Calculated properties

wurtzite gallium mononitride, As$_{\mathrm{N}}$-Be$_{\mathrm{Ga}}$, lowest-energy configuration for each charge state by r2SCAN (remark: not checked against measurements) => relaxation volume (charge state -1, electron reservoir at the VBM) 9.7 Å³, relaxation volume of the defect with charge -1, electron chemical potential at the CBM 4.0 Å³, dE_f/dε_∥ ((001) biaxial strain, tension positive, charge state -1, E$_{F}$ = E$_{VBM}$) -154 meV/%, strain derivative of the defect formation energy for uniaxial stress along [100] (tensile strain positive), charge state -1, E$_{F}$ at the VBM, minimum over defect orientations -63 meV/%, max. dE_f/dε over orientations (uniaxial stress ∥ [100], tensile ε > 0, q = -1, E$_{F}$ = E$_{VBM}$) -29 meV/%
polar orthorhombic hafnium(IV) oxide (space group Pca2$_{1}$), Sr$_{\mathrm{Hf}}$-Sr$_{\mathrm{Hf}}$, lowest-energy configuration for each charge state by DD-r²SCAN (remark: not checked against measurements) => relaxation volume (charge state -1, electron reservoir at the VBM) 27.5 Å³, relaxation volume of the defect with charge -1, electron chemical potential at the CBM 25.7 Å³
zincblende cadmium(II) telluride, point defect O$_{\mathrm{i}}$, most stable configuration on the diffusion path by r2SCAN (remark: a rival form or path lies close; not checked against measurements) => relaxation volume ΔV$_{rel}$ of the 0 charge state 14.1 Å³
fluorite calcium difluoride, Y$_{\mathrm{Ca}}$-Va$_{\mathrm{F}}$, lowest-energy configuration for each charge state by r2SCAN (remark: not checked against measurements) => relaxation volume (charge state +1, electron reservoir at the VBM) 0.7 Å³, relaxation volume of the defect with charge +1, electron chemical potential at the CBM 11.5 Å³
ordered Hf$_{0.5}$Zr$_{0.5}$O$_{2}$ (space group Pc), La$_{\mathrm{Zr}}$-Y$_{\mathrm{Hf}}$, ordered alloy, lowest-energy configuration for each charge state by r2SCAN (remark: not checked against measurements) => relaxation volume ΔV$_{rel}$ of the 0 charge state 21.0 Å³, slope of the defect formation energy versus biaxial strain in the (001) plane (tensile positive) for charge state 0 -310 meV/%, strain derivative of the defect formation energy under uniaxial tension along [100], charge state 0 -98 meV/%
corundum (aluminum(III) oxide), F$_{\mathrm{O}}$-Zn$_{\mathrm{Al}}$, lowest-energy configuration for each charge state by r2SCAN (remark: not checked against measurements) => relaxation volume (charge state -2, electron reservoir at the VBM) 11.9 Å³, relaxation volume of the defect with charge -2, electron chemical potential at the CBM -4.0 Å³, dE_f/dε_∥ ((001) biaxial strain, tension positive, charge state -2, E$_{F}$ = E$_{VBM}$) -493 meV/%, strain derivative of the defect formation energy for uniaxial stress along [100] (tensile strain positive), charge state -2, E$_{F}$ at the VBM, minimum over defect orientations -218 meV/%, max. dE_f/dε over orientations (uniaxial stress ∥ [100], tensile ε > 0, q = -2, E$_{F}$ = E$_{VBM}$) -149 meV/%
hafnon (hafnium(IV) silicate), vanadium substitutional on Hf, lowest-energy configuration for each charge state by DD-r²SCAN (remark: not checked against measurements) => relaxation volume (charge state -2, electron reservoir at the VBM) 5.4 Å³, relaxation volume of the defect with charge -2, electron chemical potential at the CBM -2.4 Å³
4H-carborundum, Si$_{\mathrm{C}}$-Ti$_{\mathrm{Si}}$, lowest-energy configuration for each charge state by DD-r²SCAN (remark: not checked against measurements) => relaxation volume ΔV$_{rel}$ of the 0 charge state 18.8 Å³, slope of the defect formation energy versus biaxial strain in the (001) plane (tensile positive) for charge state 0 -652 meV/%, strain derivative of the defect formation energy under uniaxial tension along [100], charge state 0 -260 meV/%